DFT results

Crystal	Space group	Theory	Result
trigonal Pb3MnBi2O9	P-3m1, #164	r²SCAN	density 9.575 g cm⁻³; average nearest-neighbor distance 2.154 Å; unit cell dimension a 5.808 Å; lattice parameter c 7.352 Å; mean distance between the lead site and the 12 closest atoms 2.942 Å
HfSi3O8	P2/m	r²SCAN	density 6.081 g cm⁻³; average nearest-neighbor distance 1.811 Å; unit cell dimension a 4.323 Å; cell length b 2.808 Å; lattice parameter c 8.789 Å; lattice parameter β (conventional cell) 90.23 degrees
tetragonal Sc2MnRuCo4C2	I4/mmm, #139	r²SCAN	density 7.112 g cm⁻³; average nearest-neighbor distance 2.102 Å; unit cell dimension a 5.476 Å; lattice parameter c 7.874 Å; mean distance between the manganese site and the 2 closest atoms 1.928 Å
monoclinic TiTaAl6	C2/m, #12	r²SCAN	density 5.191 g cm⁻³; average nearest-neighbor distance 2.698 Å; unit cell dimension a 9.369 Å; cell length b 3.823 Å; lattice parameter c 7.647 Å; lattice parameter β (conventional cell) 114.1 degrees